Computed values

GGA-PBE gives ordered Ni₂Ge₀.₂₅Si₀.₇₅ (space group Pm, monoclinic) a density of states within about 0.4 eV of the Fermi energy of 0.427 states/eV per atom.
r2SCAN meta-GGA predicts that Hf4C3N (space group Pm-3m) has a density of states within about 0.4 eV of the Fermi energy of 0.175 states/eV per atom.
r2SCAN meta-GGA gives a neutral vacant Si site (next to 2 Hf, 2 Si and 4 Ti) in ordered Hf₀.₅Ti₀.₅Si₂ (space group P1̄, triclinic) (36 atoms/cell) a density of states within about 0.4 eV of the Fermi energy of 0.248 states/eV per atom.
GGA-PBEsol predicts that a P dopant on a Si site (next to 3 C) in C1 Si3 (space group R3̄m, rhombohedral) (4.17% P-doped) has a density of states within about 0.4 eV of the Fermi energy of 0.246 states/eV per atom.
r2SCAN meta-GGA gives O5 Ru1 W1 (space group Amm2, orthorhombic) a density of states within about 0.4 eV of the Fermi energy of 0.244 states/eV per atom.
vdW-DF-cx predicts that Re1 S3 Se1 Sn1 (space group P3m1, trigonal) has a density of states within about 0.4 eV of the Fermi energy of 0.453 states/eV per atom.
PW91 predicts that Al5 Mo1 (space group P6₃22, hexagonal) has a density of states within about 0.4 eV of the Fermi energy of 0.203 states/eV per atom.
r2SCAN meta-GGA gives AlB2-type YB₂ (space group P6/mmm, hexagonal) a density of states within about 0.4 eV of the Fermi energy of 0.288 states/eV per atom.